Computed values

With r2SCAN+U, we obtain for MgMn5O7F (R3m, rhombohedral) a minimum Mg–F interatomic distance of 1.93 Å and a minimum Mn–O interatomic distance of 1.95 Å.
Calculations on Sr2Rh3Ge5 (Ibam) with r²SCAN yield a minimum Rh–Ge interatomic distance of 2.49 Å and a minimum Sr–Ge interatomic distance of 3.12 Å.